WC predicts that Pb substituting for Li in Li2VF6 (space group P42/mnm) (1 in 8) has a total magnetization of the cell of 5 μ_B and a largest local spin magnetic moment μ_spin of 1.236 μ_B.

r2SCAN+rVV10 predicts that neutral V_In in InGa2Al3P6 (space group P3m1) (48-atom host supercell) (remark: doubtful) has a total magnetization of the cell of 1.017 μ_B.